Relaxed structures from a DFT study of the reaction O-SnI3* + H2O → O-SnI2(OH)* + HI (co-reactant's ligand exchange; following O-H* + SnI4 → O-SnI3* + HI; the grafted Sn is bonded to one O of the surface) on α-cristobalite SiO2(101) with 4.9 single silanols per nm²

They can include metastable forms, forms that only their symmetry keeps from distorting, and reference structures, such as a clean host or a free molecule. Many lattices were held, and may come from another functional. Learned potentials proposed many of the starting structures, and made any amorphous part.

A slab (17 H, 3 I, 65 O, 32 Si and 1 Sn atoms), relaxed in r2SCAN+rVV10 with the first 40 atoms held:
118
Lattice="12.8567 0 0 -2.0524 12.6918 0 0 0 25" pbc="T T F"
H 7.08 2.814 6
H 3.353 5.987 6
H -0.375 9.16 6
H 8.755 12.333 6
H 1.73 0.184 6.474
H 10.859 3.357 6.474
H 7.132 6.53 6.474
H 3.405 9.703 6.474
O 5.86 1.102 7.332
O 2.133 4.275 7.332
O 11.262 7.448 7.332
O 7.535 10.621 7.332
Si 6.589 2.542 7.355
Si 2.862 5.715 7.355
Si -0.866 8.888 7.355
Si 8.264 12.061 7.355
Si 2.254 0.294 7.843
O 9.266 0.518 7.774
Si 11.383 3.467 7.843
O 5.539 3.691 7.774
Si 7.656 6.64 7.843
O 1.812 6.864 7.774
Si 3.929 9.813 7.843
O 10.942 10.037 7.774
O 0 2.816 7.898
O 9.129 5.989 7.898
O 5.402 9.162 7.898
O 1.675 12.335 7.898
Si 5.232 0.017 8.345
O 2.383 1.84 8.29
Si 1.505 3.19 8.345
O 11.512 5.013 8.29
Si 10.634 6.363 8.345
O 7.785 8.186 8.29
Si 6.907 9.536 8.345
O 4.058 11.358 8.29
O 7.806 2.577 8.414
O 4.078 5.75 8.414
O 0.351 8.923 8.414
O 9.48 12.096 8.414
Si 9.107 1.719 8.849
Si 10.774 11.236 8.847
O 10.41 2.674 8.867
Si 5.381 4.894 8.85
O 6.682 5.85 8.866
Si 1.653 8.067 8.853
O 2.955 9.023 8.866
O -0.776 12.189 8.869
O 5.258 0.644 9.833
O 1.495 3.797 9.849
O 10.685 7.015 9.816
O 6.929 10.191 9.821
O 8.917 1.135 10.343
O 10.518 10.632 10.32
O 5.207 4.318 10.35
O 1.483 7.49 10.352
O 9.327 5.256 11.2
O 5.547 8.461 11.209
O 1.782 11.655 11.249
Si 4.62 0.376 11.29
Si 0.907 3.541 11.333
Si 10.05 6.704 11.259
Si 6.305 9.889 11.274
O 0.157 2.106 11.353
O 8.973 7.852 11.617
O 3.614 1.584 11.659
O -0.131 4.714 11.732
O 5.265 11.056 11.685
Si 11.081 10.755 11.829
Si 9.456 1.302 11.861
Si 5.749 4.508 11.866
Si 1.997 7.692 11.876
O -0.298 10.116 11.899
O 10.915 0.638 12.041
O 7.227 3.892 12.058
O 3.471 7.071 12.089
O 9.598 2.856 12.279
Si 8.773 4.241 12.341
O 5.856 6.065 12.276
O 2.102 9.25 12.286
Si 1.191 10.588 12.327
O -1.633 12.304 12.27
O 5.809 0.4 12.392
Si 12.455 0.997 12.389
O 2.118 3.586 12.407
O 11.218 6.751 12.371
Si 5.013 7.441 12.359
O 7.484 9.899 12.379
Si 8.775 8.997 12.747
O 8.409 0.531 12.822
Si 3.444 2.744 12.776
O 4.737 3.704 12.834
Si -0.314 5.92 12.799
O 0.971 6.893 12.832
O 10.07 9.961 12.811
Si 5.079 12.241 12.767
O 8.967 4.952 13.799
O 5.21 8.151 13.813
O 1.256 11.312 13.756
O -0.169 1.628 13.871
H 9.842 4.846 14.198
H 6.112 8.135 14.167
O 8.41 8.292 14.171
O 3.292 2.087 14.267
O -0.585 5.282 14.271
H 8.737 7.394 14.304
O 4.814 11.645 14.266
H 4.868 10.69 14.402
H 12.624 1.036 14.629
H 2.384 1.931 14.563
H -0.281 5.805 15.021
H 4.289 0.787 15.08
H 3.424 12.425 15.148
O 4.668 0.05 15.614
I -0.679 8.928 15.624
Sn 1.143 11.011 15.696
I 1.575 0.151 16.89
I 3.169 9.732 16.933

A slab (17 H, 3 I, 65 O, 32 Si and 1 Sn atoms), relaxed in r2SCAN+rVV10 with the first 40 atoms held:
118
Lattice="12.8567 0 0 -2.0524 12.6918 0 0 0 25" pbc="T T F"
H 7.08 2.814 6
H 3.353 5.987 6
H -0.375 9.16 6
H 8.755 12.333 6
H 1.73 0.184 6.474
H 10.859 3.357 6.474
H 7.132 6.53 6.474
H 3.405 9.703 6.474
O 5.86 1.102 7.332
O 2.133 4.275 7.332
O 11.262 7.448 7.332
O 7.535 10.621 7.332
Si 6.589 2.542 7.355
Si 2.862 5.715 7.355
Si -0.866 8.888 7.355
Si 8.264 12.061 7.355
Si 2.254 0.294 7.843
O 9.266 0.518 7.774
Si 11.383 3.467 7.843
O 5.539 3.691 7.774
Si 7.656 6.64 7.843
O 1.812 6.864 7.774
Si 3.929 9.813 7.843
O 10.942 10.037 7.774
O 0 2.816 7.898
O 9.129 5.989 7.898
O 5.402 9.162 7.898
O 1.675 12.335 7.898
Si 5.232 0.017 8.345
O 2.383 1.84 8.29
Si 1.505 3.19 8.345
O 11.512 5.013 8.29
Si 10.634 6.363 8.345
O 7.785 8.186 8.29
Si 6.907 9.536 8.345
O 4.058 11.358 8.29
O 7.806 2.577 8.414
O 4.078 5.75 8.414
O 0.351 8.923 8.414
O 9.48 12.096 8.414
Si 9.108 1.722 8.843
Si 1.65 8.067 8.844
O 10.409 2.676 8.866
Si 5.38 4.892 8.853
O 6.679 5.852 8.866
O 2.956 9.019 8.869
Si 10.778 11.235 8.853
O -0.774 12.19 8.867
O 5.26 0.639 9.838
O 1.507 3.829 9.831
O 10.688 7.025 9.811
O 6.909 10.169 9.835
O 8.922 1.136 10.335
O 1.444 7.472 10.33
O 10.566 10.635 10.336
O 5.209 4.306 10.351
O 9.269 5.316 11.188
Si 4.645 0.382 11.308
O 0.214 2.098 11.308
Si 0.924 3.549 11.312
Si 10.042 6.737 11.253
O 5.551 8.492 11.325
Si 6.327 9.913 11.315
O 1.829 11.649 11.292
O 8.999 7.911 11.614
O 3.63 1.574 11.69
O -0.137 4.706 11.712
O 5.304 11.1 11.723
Si 9.505 1.355 11.829
Si 1.984 7.652 11.841
Si -1.728 10.787 11.85
Si 5.746 4.485 11.87
O 10.952 0.679 11.998
O 3.453 6.999 12.001
O -0.254 10.133 11.964
O 7.228 3.874 12.062
O 9.648 2.917 12.204
O -1.584 12.343 12.249
Si 8.77 4.267 12.32
O 5.86 6.05 12.267
O 2.14 9.204 12.258
O 5.842 0.415 12.404
Si 12.485 1.025 12.381
O 2.138 3.624 12.375
O 11.21 6.741 12.367
Si 4.971 7.391 12.361
O 7.525 9.945 12.394
Si 1.257 10.563 12.355
O 8.453 0.631 12.822
Si 3.423 2.744 12.798
O 4.735 3.694 12.849
Si -0.324 5.902 12.785
O 0.957 6.887 12.823
Si 8.815 9.04 12.763
O 10.118 9.992 12.833
Si 5.147 12.317 12.768
O 8.971 4.945 13.792
O 1.401 11.2 13.82
O 12.543 1.624 13.88
O 5.003 7.992 13.884
H 9.844 4.822 14.19
O 8.455 8.328 14.181
H 0.539 1.652 14.33
O 3.053 2.14 14.256
O -0.594 5.268 14.257
H 8.787 7.433 14.316
H 5.877 8.129 14.273
O 5.028 11.669 14.273
H 3.634 1.503 14.685
H 3.648 9.005 14.834
H 4.017 10.529 14.857
H -0.246 5.763 15.006
H 5.236 12.252 15.012
O 3.439 9.844 15.287
Sn 1.346 10.585 15.696
I -1.223 11.428 16.122
I 1.061 7.996 16.508
I 2.674 12.533 17.059

A slab (17 H, 3 I, 65 O, 32 Si and 1 Sn atoms), relaxed in r2SCAN+rVV10 with the first 40 atoms held:
118
Lattice="12.8567 0 0 -2.0524 12.6918 0 0 0 25" pbc="T T F"
H 7.08 2.814 6
H 3.353 5.987 6
H -0.375 9.16 6
H 8.755 12.333 6
H 1.73 0.184 6.474
H 10.859 3.357 6.474
H 7.132 6.53 6.474
H 3.405 9.703 6.474
O 5.86 1.102 7.332
O 2.133 4.275 7.332
O 11.262 7.448 7.332
O 7.535 10.621 7.332
Si 6.589 2.542 7.355
Si 2.862 5.715 7.355
Si -0.866 8.888 7.355
Si 8.264 12.061 7.355
Si 2.254 0.294 7.843
O 9.266 0.518 7.774
Si 11.383 3.467 7.843
O 5.539 3.691 7.774
Si 7.656 6.64 7.843
O 1.812 6.864 7.774
Si 3.929 9.813 7.843
O 10.942 10.037 7.774
O 0 2.816 7.898
O 9.129 5.989 7.898
O 5.402 9.162 7.898
O 1.675 12.335 7.898
Si 5.232 0.017 8.345
O 2.383 1.84 8.29
Si 1.505 3.19 8.345
O 11.512 5.013 8.29
Si 10.634 6.363 8.345
O 7.785 8.186 8.29
Si 6.907 9.536 8.345
O 4.058 11.358 8.29
O 7.806 2.577 8.414
O 4.078 5.75 8.414
O 0.351 8.923 8.414
O 9.48 12.096 8.414
Si 9.102 1.72 8.846
Si 5.382 4.893 8.846
Si 10.778 11.243 8.849
O 10.411 2.668 8.867
O 6.681 5.851 8.865
Si 1.652 8.063 8.858
O 2.953 9.02 8.866
O -0.772 12.192 8.869
O 5.249 0.638 9.84
O 1.543 3.792 9.844
O 10.682 7.013 9.819
O 6.922 10.181 9.825
O 8.861 1.143 10.331
O 5.213 4.288 10.333
O 1.47 7.468 10.351
O 10.545 10.713 10.358
O 9.296 5.269 11.195
O 5.483 8.494 11.219
Si 4.631 0.362 11.306
O 0.133 2.087 11.272
Si 0.904 3.516 11.295
Si 10.033 6.71 11.258
Si 6.269 9.909 11.275
O 1.782 11.643 11.257
O -0.128 4.706 11.642
O 8.974 7.874 11.614
O 3.613 1.567 11.686
O 5.257 11.102 11.66
Si 9.405 1.31 11.843
Si 5.745 4.516 11.845
Si 1.963 7.651 11.888
Si 11.055 10.814 11.886
O 10.87 0.632 11.951
O -0.323 10.198 12.02
O 7.212 3.89 12.083
O 3.442 7.043 12.109
O 9.592 2.864 12.25
O 5.856 6.081 12.197
Si 8.762 4.247 12.342
O 2.048 9.214 12.277
O 5.795 0.374 12.424
Si 12.365 1.063 12.358
O 2.067 3.527 12.425
O 11.198 6.738 12.379
Si 4.988 7.437 12.351
O 7.45 9.888 12.38
Si 1.214 10.593 12.36
O -1.691 12.362 12.421
Si 8.749 9.008 12.75
O 8.387 0.562 12.835
Si 3.439 2.75 12.774
O 4.703 3.749 12.816
Si -0.353 5.861 12.761
O 0.93 6.838 12.835
O 10.03 9.994 12.823
Si 5.08 12.231 12.817
O 12.459 1.832 13.792
O 8.974 4.953 13.798
O 5.196 8.072 13.827
O 1.364 11.308 13.788
H 9.878 4.921 14.147
H 6.104 8.19 14.14
H -0.777 12.504 14.14
O -0.729 5.157 14.181
O 8.418 8.295 14.175
O 3.234 2.145 14.284
H 8.716 7.384 14.29
O 4.992 11.61 14.3
H -0.345 4.288 14.35
H 4.463 10.822 14.477
H -0.191 1.314 14.58
H 2.152 0.895 14.798
H 4.024 2.006 14.821
O 1.559 0.132 15.018
Sn 0.949 11.013 15.702
I 2.752 9.005 16.071
I -1.403 9.816 16.185
I 4.043 0.246 17.282

A slab (17 H, 3 I, 65 O, 32 Si and 1 Sn atoms), relaxed in r2SCAN+rVV10 with the first 40 atoms held:
118
Lattice="12.8567 0 0 -2.0524 12.6918 0 0 0 25" pbc="T T F"
H 7.08 2.814 6
H 3.353 5.987 6
H -0.375 9.16 6
H 8.755 12.333 6
H 1.73 0.184 6.474
H 10.859 3.357 6.474
H 7.132 6.53 6.474
H 3.405 9.703 6.474
O 5.86 1.102 7.332
O 2.133 4.275 7.332
O 11.262 7.448 7.332
O 7.535 10.621 7.332
Si 6.589 2.542 7.355
Si 2.862 5.715 7.355
Si -0.866 8.888 7.355
Si 8.264 12.061 7.355
Si 2.254 0.294 7.843
O 9.266 0.518 7.774
Si 11.383 3.467 7.843
O 5.539 3.691 7.774
Si 7.656 6.64 7.843
O 1.812 6.864 7.774
Si 3.929 9.813 7.843
O 10.942 10.037 7.774
O 0 2.816 7.898
O 9.129 5.989 7.898
O 5.402 9.162 7.898
O 1.675 12.335 7.898
Si 5.232 0.017 8.345
O 2.383 1.84 8.29
Si 1.505 3.19 8.345
O 11.512 5.013 8.29
Si 10.634 6.363 8.345
O 7.785 8.186 8.29
Si 6.907 9.536 8.345
O 4.058 11.358 8.29
O 7.806 2.577 8.414
O 4.078 5.75 8.414
O 0.351 8.923 8.414
O 9.48 12.096 8.414
Si 9.107 1.722 8.842
O 10.41 2.675 8.867
Si 5.38 4.893 8.852
O 6.679 5.852 8.865
Si 1.648 8.066 8.85
O 2.956 9.017 8.869
Si 10.778 11.236 8.854
O -0.773 12.189 8.868
O 5.25 0.636 9.841
O 1.549 3.819 9.829
O 10.687 7.016 9.817
O 6.906 10.16 9.838
O 8.907 1.142 10.334
O 5.213 4.307 10.348
O 1.428 7.485 10.341
O 10.55 10.658 10.344
O 0.174 2.094 11.247
O 9.25 5.315 11.186
Si 4.63 0.364 11.308
Si 0.923 3.528 11.284
Si 10.03 6.732 11.256
O 5.521 8.492 11.323
Si 6.309 9.906 11.312
O 1.833 11.618 11.276
O -0.136 4.699 11.631
O 8.998 7.917 11.612
O 3.607 1.549 11.7
O 5.294 11.103 11.709
Si 9.481 1.361 11.83
Si 5.727 4.492 11.873
Si 1.942 7.635 11.866
Si 11.1 10.802 11.862
O 10.931 0.689 11.996
O 3.42 7.002 12.018
O -0.284 10.153 11.967
O 7.208 3.886 12.089
O 9.625 2.922 12.214
Si 8.752 4.277 12.331
O 5.828 6.057 12.272
O 2.076 9.182 12.318
O -1.62 12.354 12.291
O 5.824 0.402 12.409
Si 12.467 1.049 12.354
O 2.094 3.573 12.396
O 11.188 6.72 12.385
Si 4.939 7.398 12.369
O 7.502 9.933 12.398
Si 1.23 10.568 12.361
O 8.434 0.63 12.823
Si 3.408 2.722 12.809
O 4.704 3.695 12.83
Si -0.36 5.843 12.755
O 0.925 6.822 12.825
Si 8.797 9.036 12.768
O 10.091 10.002 12.843
Si 5.132 12.308 12.767
O -0.25 1.756 13.812
O 8.966 4.962 13.796
O 1.362 11.266 13.799
O 4.969 8.01 13.886
H 9.872 4.925 14.141
O -0.717 5.145 14.185
O 8.438 8.317 14.181
O 3.095 2.142 14.284
H 8.761 7.417 14.314
H 5.841 8.15 14.279
O 5.021 11.65 14.268
H -0.322 4.281 14.356
H 0.307 1.299 14.46
H 3.742 1.601 14.749
H 3.522 9.037 14.859
H 3.973 10.535 14.882
H 5.285 12.213 15.004
O 3.364 9.883 15.318
Sn 1.284 10.729 15.691
I -1.227 11.802 16.149
I 0.731 8.172 16.324
I 2.71 12.608 17.052

A slab (16 H, 2 I, 65 O, 32 Si and 1 Sn atoms), relaxed in r2SCAN+rVV10 with the first 40 atoms held:
116
Lattice="12.8567 0 0 -2.0524 12.6918 0 0 0 25" pbc="T T F"
H 7.08 2.814 6
H 3.353 5.987 6
H -0.375 9.16 6
H 8.755 12.333 6
H 1.73 0.184 6.474
H 10.859 3.357 6.474
H 7.132 6.53 6.474
H 3.405 9.703 6.474
O 5.86 1.102 7.332
O 2.133 4.275 7.332
O 11.262 7.448 7.332
O 7.535 10.621 7.332
Si 6.589 2.542 7.355
Si 2.862 5.715 7.355
Si -0.866 8.888 7.355
Si 8.264 12.061 7.355
Si 2.254 0.294 7.843
O 9.266 0.518 7.774
Si 11.383 3.467 7.843
O 5.539 3.691 7.774
Si 7.656 6.64 7.843
O 1.812 6.864 7.774
Si 3.929 9.813 7.843
O 10.942 10.037 7.774
O 0 2.816 7.898
O 9.129 5.989 7.898
O 5.402 9.162 7.898
O 1.675 12.335 7.898
Si 5.232 0.017 8.345
O 2.383 1.84 8.29
Si 1.505 3.19 8.345
O 11.512 5.013 8.29
Si 10.634 6.363 8.345
O 7.785 8.186 8.29
Si 6.907 9.536 8.345
O 4.058 11.358 8.29
O 7.806 2.577 8.414
O 4.078 5.75 8.414
O 0.351 8.923 8.414
O 9.48 12.096 8.414
Si 10.772 11.237 8.848
Si 9.108 1.72 8.852
O 10.409 2.676 8.866
Si 5.38 4.893 8.852
O 6.681 5.85 8.865
Si 1.652 8.066 8.857
O 2.955 9.021 8.867
O -0.773 12.184 8.87
O 5.246 0.646 9.834
O 1.542 3.813 9.833
O 10.68 7.009 9.82
O 6.925 10.183 9.824
O 5.199 4.314 10.349
O 10.487 10.657 10.326
O 8.932 1.145 10.352
O 1.474 7.497 10.362
O 0.144 2.095 11.247
O 9.254 5.292 11.197
O 5.506 8.484 11.228
O 1.787 11.647 11.25
Si 4.604 0.384 11.293
Si 0.9 3.529 11.283
Si 10.018 6.719 11.255
Si 6.287 9.903 11.274
O -0.141 4.719 11.624
O 8.973 7.898 11.605
O 3.592 1.582 11.671
O 5.26 11.086 11.667
Si 11.053 10.797 11.833
Si 9.438 1.342 11.879
Si 5.698 4.514 11.877
Si 1.947 7.683 11.903
O -0.334 10.138 11.877
O 10.906 0.716 12.109
O 7.176 3.906 12.105
O 3.43 7.092 12.141
O 9.557 2.901 12.281
O 5.811 6.078 12.268
O 2.033 9.24 12.329
Si 1.153 10.597 12.316
O -1.647 12.345 12.269
O 5.79 0.407 12.398
Si 12.46 1.052 12.375
O 2.052 3.561 12.416
Si 8.721 4.28 12.354
O 11.177 6.734 12.383
Si 4.98 7.457 12.375
O 7.463 9.916 12.385
Si -0.365 5.863 12.75
Si 8.764 9.026 12.749
O 8.386 0.561 12.826
Si 3.388 2.73 12.806
O 4.665 3.727 12.833
O 0.911 6.855 12.833
O 10.056 9.997 12.831
Si 5.065 12.257 12.764
O 1.123 11.326 13.741
O -0.182 1.727 13.844
O 8.938 5.003 13.803
O 5.218 8.151 13.832
H 0.699 1.63 14.232
H 9.84 4.951 14.154
O -0.728 5.165 14.177
H 6.133 8.128 14.154
O 8.403 8.303 14.164
O 3.088 2.106 14.266
H 8.718 7.397 14.281
O 4.8 11.631 14.251
H -0.331 4.305 14.359
H 4.974 10.69 14.384
H 3.789 1.618 14.746
H 5.606 0.125 15.32
Sn 1.547 11.466 15.627
O 4.738 0.378 15.683
I 2.745 9.235 16.416
I -0.712 12.121 16.84

A slab (16 H, 2 I, 65 O, 32 Si and 1 Sn atoms), relaxed in r2SCAN+rVV10 with the first 40 atoms held:
116
Lattice="12.8567 0 0 -2.0524 12.6918 0 0 0 25" pbc="T T F"
H 7.08 2.814 6
H 3.353 5.987 6
H -0.375 9.16 6
H 8.755 12.333 6
H 1.73 0.184 6.474
H 10.859 3.357 6.474
H 7.132 6.53 6.474
H 3.405 9.703 6.474
O 5.86 1.102 7.332
O 2.133 4.275 7.332
O 11.262 7.448 7.332
O 7.535 10.621 7.332
Si 6.589 2.542 7.355
Si 2.862 5.715 7.355
Si -0.866 8.888 7.355
Si 8.264 12.061 7.355
Si 2.254 0.294 7.843
O 9.266 0.518 7.774
Si 11.383 3.467 7.843
O 5.539 3.691 7.774
Si 7.656 6.64 7.843
O 1.812 6.864 7.774
Si 3.929 9.813 7.843
O 10.942 10.037 7.774
O 0 2.816 7.898
O 9.129 5.989 7.898
O 5.402 9.162 7.898
O 1.675 12.335 7.898
Si 5.232 0.017 8.345
O 2.383 1.84 8.29
Si 1.505 3.19 8.345
O 11.512 5.013 8.29
Si 10.634 6.363 8.345
O 7.785 8.186 8.29
Si 6.907 9.536 8.345
O 4.058 11.358 8.29
O 7.806 2.577 8.414
O 4.078 5.75 8.414
O 0.351 8.923 8.414
O 9.48 12.096 8.414
Si 9.11 1.722 8.849
Si 1.649 8.067 8.849
O 10.41 2.679 8.863
Si 5.379 4.892 8.852
O 6.679 5.85 8.866
O 2.956 9.017 8.87
Si 10.774 11.237 8.851
O -0.772 12.185 8.869
O 5.261 0.619 9.847
O 1.543 3.836 9.82
O 10.688 7.015 9.816
O 6.898 10.157 9.839
O 8.95 1.149 10.347
O 5.193 4.306 10.347
O 1.43 7.494 10.346
O 10.517 10.665 10.338
O 0.188 2.066 11.205
O 9.222 5.321 11.175
Si 10.014 6.731 11.247
Si 4.646 0.348 11.317
Si 0.9 3.519 11.259
O 5.499 8.508 11.33
Si 6.29 9.929 11.318
O 1.816 11.613 11.284
O -0.176 4.67 11.619
O 8.992 7.924 11.597
O 3.609 1.542 11.67
O 5.293 11.13 11.713
Si 9.459 1.374 11.869
Si 5.699 4.494 11.875
Si 1.923 7.626 11.878
O -0.315 10.148 11.927
Si 11.069 10.804 11.852
O 10.927 0.744 12.103
O 7.179 3.892 12.093
O 3.407 7.018 12.052
O 9.597 2.944 12.238
Si 8.721 4.294 12.331
O 5.804 6.059 12.268
Si 1.187 10.564 12.344
O -1.633 12.352 12.293
O 5.795 0.372 12.448
Si 12.482 1.066 12.362
O 2.072 3.573 12.371
O 11.173 6.711 12.378
Si 4.933 7.411 12.376
O 2.024 9.17 12.364
O 7.489 9.924 12.401
Si -0.386 5.817 12.743
O 8.399 0.643 12.822
Si 3.384 2.713 12.767
O 4.67 3.694 12.832
O 0.909 6.784 12.815
Si 8.783 9.03 12.764
O 10.074 10.005 12.846
Si 5.118 12.286 12.853
O -0.142 1.787 13.808
O 8.926 5.02 13.782
O 1.26 11.243 13.812
O 4.993 8.004 13.9
H 9.82 4.952 14.149
H 0.764 1.745 14.152
O 2.994 2.093 14.221
O -0.742 5.119 14.173
H 8.683 7.341 14.22
O 8.463 8.281 14.171
H -0.421 4.217 14.305
H 5.869 8.204 14.259
O 5.088 11.735 14.353
H 3.55 1.407 14.606
H 4.51 11.017 14.684
H 3.744 9.025 14.878
O 3.529 9.813 15.416
Sn 1.654 10.371 15.527
I -0.069 8.411 15.977
I 1.65 12.405 17.227

A slab (16 H, 2 I, 65 O, 32 Si and 1 Sn atoms), relaxed in r2SCAN+rVV10 with the first 40 atoms held:
116
Lattice="12.8567 0 0 -2.0524 12.6918 0 0 0 25" pbc="T T F"
H 7.08 2.814 6
H 3.353 5.987 6
H -0.375 9.16 6
H 8.755 12.333 6
H 1.73 0.184 6.474
H 10.859 3.357 6.474
H 7.132 6.53 6.474
H 3.405 9.703 6.474
O 5.86 1.102 7.332
O 2.133 4.275 7.332
O 11.262 7.448 7.332
O 7.535 10.621 7.332
Si 6.589 2.542 7.355
Si 2.862 5.715 7.355
Si -0.866 8.888 7.355
Si 8.264 12.061 7.355
Si 2.254 0.294 7.843
O 9.266 0.518 7.774
Si 11.383 3.467 7.843
O 5.539 3.691 7.774
Si 7.656 6.64 7.843
O 1.812 6.864 7.774
Si 3.929 9.813 7.843
O 10.942 10.037 7.774
O 0 2.816 7.898
O 9.129 5.989 7.898
O 5.402 9.162 7.898
O 1.675 12.335 7.898
Si 5.232 0.017 8.345
O 2.383 1.84 8.29
Si 1.505 3.19 8.345
O 11.512 5.013 8.29
Si 10.634 6.363 8.345
O 7.785 8.186 8.29
Si 6.907 9.536 8.345
O 4.058 11.358 8.29
O 7.806 2.577 8.414
O 4.078 5.75 8.414
O 0.351 8.923 8.414
O 9.48 12.096 8.414
Si 9.11 1.721 8.845
Si 1.65 8.065 8.85
Si 10.777 11.238 8.848
O 10.409 2.679 8.864
Si 5.377 4.89 8.852
O 6.679 5.847 8.866
O 2.954 9.021 8.869
O -0.771 12.188 8.868
O 5.269 0.636 9.841
O 1.549 3.852 9.812
O 10.655 7.013 9.823
O 6.905 10.15 9.842
O 8.961 1.126 10.339
O 5.182 4.284 10.336
O 1.441 7.48 10.34
O 10.538 10.667 10.337
O 0.191 2.107 11.203
Si 4.647 0.363 11.304
Si 0.914 3.555 11.258
O 9.223 5.363 11.257
Si 10.021 6.77 11.286
Si 6.318 9.909 11.327
O 1.843 11.622 11.266
O 5.52 8.505 11.363
O -0.151 4.708 11.627
O 3.615 1.545 11.682
O 9.021 7.976 11.664
O 5.311 11.125 11.705
Si 9.508 1.381 11.841
Si -1.738 10.834 11.837
Si 5.72 4.475 11.854
Si 1.97 7.62 11.862
O -0.276 10.158 11.916
O 7.191 3.833 12.029
O 3.446 7 12.022
O 10.965 0.737 12.093
O 9.629 2.948 12.185
O 5.849 6.037 12.224
O -1.563 12.39 12.242
Si 12.52 1.081 12.347
Si 8.712 4.273 12.345
O 2.079 9.176 12.311
Si 1.232 10.557 12.324
O 5.817 0.384 12.43
O 2.092 3.594 12.363
O 11.213 6.753 12.38
Si 4.973 7.382 12.408
O 7.516 9.963 12.407
O 8.454 0.64 12.821
Si 3.396 2.73 12.77
O 4.695 3.688 12.833
Si -0.354 5.857 12.754
O 0.95 6.813 12.823
Si 8.834 9.109 12.814
Si 5.148 12.321 12.774
O 10.121 10.087 12.858
O -0.117 1.773 13.808
O 8.807 4.869 13.847
O 1.328 11.23 13.794
O 5.186 7.864 13.931
H 0.793 1.753 14.145
O 2.99 2.116 14.223
H 9.686 5.08 14.187
O -0.694 5.168 14.189
H -0.4 4.258 14.317
O 8.675 8.485 14.296
O 5.023 11.733 14.306
H 4.515 8.4 14.402
H 7.864 7.995 14.475
H 3.549 1.446 14.631
H 4.173 10.364 14.947
H 5.786 11.922 14.861
O 3.602 9.625 15.261
Sn 1.801 10.365 15.493
I 0.09 8.446 16.074
I 1.895 12.469 17.133

A slab (16 H, 2 I, 65 O, 32 Si and 1 Sn atoms), relaxed in r2SCAN+rVV10 with the first 40 atoms held:
116
Lattice="12.8567 0 0 -2.0524 12.6918 0 0 0 25" pbc="T T F"
H 7.08 2.814 6
H 3.353 5.987 6
H -0.375 9.16 6
H 8.755 12.333 6
H 1.73 0.184 6.474
H 10.859 3.357 6.474
H 7.132 6.53 6.474
H 3.405 9.703 6.474
O 5.86 1.102 7.332
O 2.133 4.275 7.332
O 11.262 7.448 7.332
O 7.535 10.621 7.332
Si 6.589 2.542 7.355
Si 2.862 5.715 7.355
Si -0.866 8.888 7.355
Si 8.264 12.061 7.355
Si 2.254 0.294 7.843
O 9.266 0.518 7.774
Si 11.383 3.467 7.843
O 5.539 3.691 7.774
Si 7.656 6.64 7.843
O 1.812 6.864 7.774
Si 3.929 9.813 7.843
O 10.942 10.037 7.774
O 0 2.816 7.898
O 9.129 5.989 7.898
O 5.402 9.162 7.898
O 1.675 12.335 7.898
Si 5.232 0.017 8.345
O 2.383 1.84 8.29
Si 1.505 3.19 8.345
O 11.512 5.013 8.29
Si 10.634 6.363 8.345
O 7.785 8.186 8.29
Si 6.907 9.536 8.345
O 4.058 11.358 8.29
O 7.806 2.577 8.414
O 4.078 5.75 8.414
O 0.351 8.923 8.414
O 9.48 12.096 8.414
Si 9.11 1.721 8.845
Si 1.65 8.065 8.849
Si 10.777 11.238 8.848
O 10.409 2.679 8.865
Si 5.377 4.891 8.852
O 6.679 5.848 8.866
O 2.954 9.021 8.869
O -0.771 12.188 8.868
O 5.269 0.634 9.842
O 1.549 3.851 9.813
O 10.658 7.015 9.822
O 6.905 10.152 9.841
O 8.959 1.126 10.338
O 5.183 4.285 10.337
O 1.444 7.48 10.34
O 10.54 10.665 10.336
O 0.192 2.108 11.206
Si 4.649 0.366 11.307
Si 0.916 3.555 11.26
O 9.228 5.364 11.257
Si 10.024 6.771 11.284
Si 6.319 9.911 11.326
O 1.843 11.626 11.277
O 5.52 8.508 11.363
O -0.147 4.709 11.632
O 3.619 1.55 11.683
O 9.023 7.977 11.66
O 5.313 11.128 11.705
Si 9.508 1.382 11.839
Si -1.736 10.833 11.836
Si 5.722 4.479 11.853
Si 1.974 7.623 11.862
O -0.273 10.158 11.918
O 7.193 3.836 12.03
O 3.45 7.001 12.023
O 10.964 0.735 12.088
O 9.63 2.948 12.183
O 5.852 6.041 12.221
O -1.563 12.389 12.239
Si 12.519 1.079 12.347
Si 8.715 4.275 12.345
O 2.084 9.178 12.31
Si 1.234 10.557 12.331
O 5.82 0.388 12.433
O 2.095 3.594 12.366
O 11.217 6.757 12.378
Si 4.976 7.385 12.409
O 7.519 9.965 12.405
O 8.456 0.642 12.822
Si 3.4 2.733 12.772
O 4.697 3.694 12.833
Si -0.351 5.861 12.754
O 0.953 6.816 12.822
Si 8.835 9.109 12.812
Si 5.151 12.324 12.776
O 10.123 10.084 12.858
O -0.123 1.765 13.811
O 8.813 4.869 13.848
O 1.328 11.221 13.806
O 5.189 7.865 13.932
H 0.785 1.743 14.151
O 2.999 2.119 14.226
H 9.69 5.089 14.186
O -0.695 5.181 14.194
H -0.389 4.278 14.334
O 8.673 8.48 14.291
O 5.027 11.734 14.307
H 4.52 8.405 14.403
H 7.854 8.002 14.47
H 3.556 1.444 14.628
H 4.173 10.37 14.947
H 5.792 11.917 14.861
O 3.609 9.627 15.263
Sn 1.8 10.346 15.501
I 0.114 8.397 16.06
I 1.862 12.434 17.163
